Simulation summary

At the HSE06 hybrid DFT level, Te at a substitutional site (TeAs) in a sheet of As (substituted fraction x = 1/32) shows an electron affinity χ of 3.83 eV.
At the RPBE level, a Zr-for-Sc substitution (ZrSc) in La₃ScGe₃ in P6̄m2, No. 187 (substituted fraction x = 1/4) shows a density of states N(E) averaged over approximately EF ± 0.4 eV of 0.706 states/eV per atom.
According to DFT (PBEsol), a (101̄0) surface slab of Ta₂NbN₃ (slab thickness of about 9 Å, indexed in the ordered cell, N atoms nearest the surface replaced with C) has a mean nearest-neighbor separation of 2.045 Å, a separation of the outermost nuclei along the surface normal of 8.056 Å and a distance from a substituted site to the nearest host atom in the film of 2.004 Å.
At the r2SCAN meta-GGA level, a 2D sheet of Sc₃Sb₃SeS₂Te₆ (remark: doubtful) shows an electron affinity χ of 3.21 eV.